Simulation summary

tetragonal La2Sb in P4/nmm, (101)-oriented surface, thickness t = 8.2 Å / DFT-LDA / density of states N(E) averaged over approximately EF ± 0.2 eV: 1.332 states/eV per atom
triclinic Cd6S4SeTe in P1, Ga at the Cd position (Ga_Cd) (next to 3 S and 1 Se), 1/24 substitution / HSE / calculated largest eigenvalue gap in the neighborhood of the Fermi level: 0.928 eV / calculated E_gap (HOMO-LUMO): 0.000 eV
monoclinic Ga4YLaCa2Si3Ge in Cm / DFT-LDA / density of states N(E) averaged over approximately EF ± 0.4 eV: 0.355 states/eV per atom
orthorhombic HfScGe4 in Amm2, (010)-oriented surface, thickness t = 3.8 Å / PET-OMat-S (machine-learned potential) / surface energy σ: 1.32 J/m2
orthorhombic SnCa2S2O2 in Pbam / HSE / mean shortest distance from S to any other atom: 2.433 Å
triclinic CdLiCsO2 in P-1, (010)-oriented surface, thickness t = 22.5 Å / HSEsol / calculated minimum direct band gap: 2.630 eV
hexagonal Ni3Ta in P6_3/mmc, neutral Ta antisite on the Ni site (Ta_Ni), supercell size: 24 atoms / r2SCAN+rVV10 / density of states N(E) averaged over approximately EF ± 0.4 eV: 0.577 states/eV per atom
NbNO in I41md / r²SCAN (remark: doubtful: two programs disagree under PBEsol) / elastic tensor component C11: 436.1 GPa / Voigt-Reuss-Hill Poisson ratio ν_VRH: 0.354 / polycrystalline longitudinal sound velocity: 7.399 km/s
LaNiRuGe2 in F222 / GGA-PBEsol / density of states N(E) averaged over approximately EF ± 0.4 eV: 0.645 states/eV per atom / Hill shear modulus: 66.50 GPa / Young's modulus (Voigt–Reuss–Hill average): 169.5 GPa / Voigt-Reuss-Hill Poisson ratio ν_VRH: 0.275 / polycrystalline longitudinal sound velocity: 5.053 km/s / transverse elastic wave velocity in the polycrystal: 2.818 km/s
Ca4Al2N, (110) film, about 8 Å thick (on the ordered crystal's own axes) / GGA-PBEsol / density of states N(E) averaged over approximately EF ± 0.2 eV: 0.465 states/eV per atom
rhombohedral Zn4CdSe4Te in R3m, (11-20)-oriented surface, thickness t = 6.1 Å / SOGGA (remark: doubtful: it includes the strain energy of another functional's geometry) / surface energy σ: 0.34 J/m2
tetragonal Mg5Ca2As3N2 in I4/mmm, neutral C interstitial (C_i), supercell size: 24 atoms / HSE12s / density of states N(E) averaged over approximately EF ± 0.4 eV: 0.004 states/eV per atom